First-principles data

Formula  Symmetry  System  Theory  Result  measured
Co$_{6}$BP  No. 5  -  PBE  length of lattice vector a 12.04 Å; unit cell dimension b 4.269 Å; lattice parameter c 8.370 Å; angle between the a and c axes of the conventional cell 131.9 deg  -
magnesium zinc oxide (Mg$_{3}$ZnO$_{4}$)  No. 221  external pressure of 10 GPa  PBEsol  length of lattice vector a 4.154 Å; crystallographic density D$_{x}$ 4.688 g/cm^3; mean nearest-neighbour (NN) spacing 2.077 Å; shortest O–neighbor distance in the first coordination shell 2.077 Å; maximum first-shell bond length around oxygen 2.077 Å; volumetric change -5.189 %  -
cesium rubidium strontium iodide (CsRbSr$_{2}$I$_{6}$)  No. 123  external pressure of 4 GPa  PBEsol  length of lattice vector a 5.969 Å; lattice parameter c 11.94 Å; crystallographic density D$_{x}$ 4.510 g/cm^3; mean nearest-neighbour (NN) spacing 3.229 Å; shortest Cs–neighbor distance in the first coordination shell 4.221 Å; maximum first-shell bond length around cesium 4.253 Å  -
Ir-Au-Ga-Al compound Ir$_{2}$Au$_{2}$Ga$_{3}$Al$_{3}$  No. 6  uniaxially strained by +1.6% along [001]  LDA  length of lattice vector a 5.163 Å; unit cell dimension b 4.202 Å; lattice parameter c 7.470 Å; crystallographic density D$_{x}$ 10.95 g/cm^3; mean nearest-neighbour (NN) spacing 2.510 Å; shortest Au–neighbor distance in the first coordination shell 2.467 Å  -
iron boride (Fe$_{2}$B)  No. 140  -  LDA  length of lattice vector a 4.944 Å; crystallographic density D$_{x}$ 8.235 g/cm^3; mean nearest-neighbour (NN) spacing 2.081 Å  a = 5.109, c = 4.248 Å (CuAl2 type), density 7.43 g/cm³
Sr4MnFeO6  Cc  -  PBE+U  length of lattice vector a 5.599 Å; unit cell dimension b 11.19 Å; lattice parameter c 12.25 Å; angle between the a and c axes of the conventional cell 94.90 deg  -
Cd$_{3}$F$_{2}$Br$_{2}$Cl$_{2}$  No. 69  uniaxially strained by +1% along [010]  PBEsol  length of lattice vector a 8.459 Å; unit cell dimension b 10.68 Å; lattice parameter c 11.24 Å; crystallographic density D$_{x}$ 3.964 g/cm^3; mean nearest-neighbour (NN) spacing 2.365 Å; shortest F–neighbor distance in the first coordination shell 2.115 Å  -
Pt5RuGe2Si  Pm  -1% biaxial strain in the (100) plane  PBE  length of lattice vector a 6.474 Å; unit cell dimension b 3.718 Å; lattice parameter c 6.403 Å; crystallographic density D$_{x}$ 14.99 g/cm^3; mean nearest-neighbour (NN) spacing 2.435 Å; shortest Si–neighbor distance in the first coordination shell 2.346 Å  -